HSE06 on r2SCAN geometries run on amorphous InGaZnO4 cooled from the melt at 270 K/ps, O atom (neighbours Ga at 1.86 Å (which has 4 O), Zn at 1.96 Å (5 O), In at 2.22 Å (6 O), In at 2.30 Å (5 O); 1.55 Å from the defect) at an O vacancy (charge +2; the missing O was bonded to 3 In and 1 Zn; nearest metals In at 1.8 Å, Zn at 2.2 Å, In at 2.4 Å, In at 2.6 Å and Zn at 3.3 Å) (remark: such values missed their lab check; a learned potential made the glass; includes a lasting rearrangement of the glass; the sign means little, as η is near 1) finished: C_Q (e²qQ/h) of ¹⁷O = -2.05 MHz, electric field gradient asymmetry parameter = 0.90
r2SCAN on HSE06 geometries run on α-quartz SiO2 (space group P3221), N on O's site next to P on Si's site, charge +1, spin 1/2, about C1 symmetry, nucleus: O with 1 P at 1.53 Å and 1 Si at 1.68 Å, 2.53 Å from the atom with the most spin (remark: in a test radical the isotropic part was over 25% off the all-electron value) finished: isotropic hyperfine parameter a for ¹⁷O = -4.68 MHz, electron–nuclear dipolar coupling constant T for ¹⁷O (A∥ = A_iso + 2T) = -8.08 MHz